With a search for hops corrected in HSE06 (with a learned potential, which alone relaxed some or all structures), we obtain for Rb2LiTlCl6 (Fm-3m) a HSE06 hybrid-functional diffusion barrier of chlorine vacancies along the easiest route of 0.409 eV.
With a search for hops corrected in HSE06 (with a learned potential, which alone relaxed some or all structures), we obtain for Rb$_{4}$MgCl$_{6}$ (R-3c) a HSE06 hybrid-functional diffusion barrier of chlorine vacancies along the easiest route of 0.339 eV.
With a search for hops corrected in HSE06 (with a learned potential, which alone relaxed some or all structures), we obtain for Cs$_{4}$CaCl$_{6}$ (R-3c) a HSE06 hybrid-functional diffusion barrier of chlorine vacancies along the easiest route of 0.37 eV.
Calculations on Rb$_{4}$SrCl$_{6}$ (R-3c) with a search for hops corrected in HSE06 (with a learned potential, which alone relaxed some or all structures) yield a HSE06 hybrid-functional diffusion barrier of chlorine vacancies along the easiest route of 0.383 eV.